Simulation summary

When InMe3 adsorbed on Si(111), with one F on each top Si atom (adsorbed without dissociation, 0.87/nm²) is calculated with r2SCAN+rVV10 (remark: not checked against measurements; an idealized termination), the adsorption energy E_ads (negative = exothermic) is -0.36 eV. When incoming I atom adsorbed on Rh(111) with 3.0 PF3 per nm² already on the surface (slab cell with a surface area of 1.01 nm²) is calculated with optB88-vdW//rev-vdW-DF2 (remark: the same calculation in rev-vdW-DF2 missed its lab check on clean surfaces), the E_ads (negative if bound) is -3.31 eV and the change in adsorption energy relative to the clean surface (positive = weaker binding) is 0.00 eV. When Al(CH3)3 adsorbed on Al/Ni-terminated NiAl(110) precovered with 3.0 (EtCp) per nm² (slab cell with a surface area of 1.64 nm²) is calculated with RPBE//rev-vdW-DF2 (remark: the same calculation in rev-vdW-DF2 missed its lab check on clean surfaces; it may split as it lands), the E_ads (negative if bound) is 0.25 eV. We ran rev-vdW-DF2//r2SCAN+rVV10 on C2H6 on chlorinated monoclinic HfO2(-111) with 2.3 terminal and 6.9 bridging Cl per nm² (adsorbed without dissociation, 0.76/nm²) (remark: not checked against measurements) and found that its adsorption energy E_ads (negative = exothermic) is -0.21 eV.